Simulation summary

Task: estimate the r2SCAN with HSE06 band edges result for a LaS contact on InP(100) (remark: this method failed its lab check).
Answer: Schottky barrier to the conduction band 0.75 eV and Schottky barrier to the valence band 0.58 eV

Task: estimate the r2SCAN+rVV10 result for the monoclinic CaTiSiO5(100)/hexagonal K3P(10-11) interface.
Answer: work of separation W_sep 0.63 J/m^2, shortest nearest-neighbour distance across the interface 2.53 angstrom and interfacial dipole 2.09 eV

Task: estimate the r2SCAN+rVV10 result for the rutile RuO2(100)/rock-salt CdO(100) interface (remark: this method failed a lab check: work of separation).
Answer: work of separation W_sep 0.76 J/m^2

Task: estimate the r2SCAN+rVV10 result for the hexagonal HfB2(0001)/hexagonal Ta2GaC(0001) interface.
Answer: work of separation W_sep 7.91 J/m^2, shortest nearest-neighbour distance across the interface 2.44 angstrom and CPD 1.19 eV

Task: estimate the r2SCAN+rVV10 result for the cubic ThN(100)/rhombohedral ZnTiO3(0001) interface (remark: this method failed a lab check: work of separation).
Answer: work of separation W_sep 2.01 J/m^2

Task: estimate the r2SCAN+rVV10 result for the tetragonal MnIr(110)/cubic Co2MnSi(110) interface.
Answer: work of separation W_sep 4.60 J/m^2, shortest nearest-neighbour distance across the interface 2.38 angstrom and CPD 0.05 eV

Q: What does DFT (r2SCAN) give for Hf3W on an amorphous HfSiO4 substrate (remark: a learned potential made the glass)?
A: The metal work function after separation from the dielectric is 3.379 eV and the work of adhesion Wad for rigid separation is 2.895 J/m^2.

Task: estimate the r2SCAN+rVV10 with HSE06 band edges result for cubic ScPdSb(110)/cubic ScPtSb(110).
Answer: VBM of ScPdSb relative to ScPtSb -0.05 eV and CBM of ScPdSb relative to ScPtSb -0.43 eV

Task: estimate the r2SCAN with HSE06 band edges result for a Nb2AlC contact on 6H-SiC(000-1) (remark: this method failed its lab check).
Answer: Schottky barrier to the conduction band 0.36 eV and Schottky barrier to the valence band 2.55 eV

Q: What does DFT (r2SCAN) give for a Sb contact on Ga2AsSb(110)?
A: The energy per unit interface area is 0.58 J/m^2.

Task: estimate the r2SCAN+rVV10 result for the cubic LaAlO3(110)/cubic CoSi2(110) interface (remark: this method missed its lab check).
Answer: film material's bulk static relative permittivity normal to the interface 29.5 and bulk ε∞ of the film material along the surface normal 4.48

Task: estimate the r2SCAN+rVV10 result for the 1T-PdTe2(0001)/bcc Cr(100) interface.
Answer: work of separation W_sep 2.05 J/m^2, shortest nearest-neighbour distance across the interface 2.65 angstrom and CPD 1.04 eV